DFT results

An O atom (neighbours Ga at 1.81 Å (which has 4 O), Ga at 1.90 Å (4 O), In at 2.14 Å (6 O)) in a-InGaZnO4 (low density, 5.53 g/cc) (defect-free, melt-quenched sample 1, broadened by 1 eV, energy scale aligned to the experimental peak of ZnO) was studied in LAK with a full core hole on r²SCAN geometries (remark: such values missed their lab check; a learned potential made the glass), where its O K-edge onset energy (σ = 0.25 Mb) equals 532.31 eV, its O K-edge absorption centroid position in the 528–548 eV window equals 538.69 eV, its oxygen K-edge absorption peak energy (1st of 4 peaks) equals 534.3 eV, its hν at the 2nd of 4 O K-edge absorption maxima equals 538.0 eV, its E_peak (O K-edge absorption, peak 3 of 4) equals 540.7 eV and its O K-edge XAS peak position (4th of 4 peaks) equals 546.5 eV.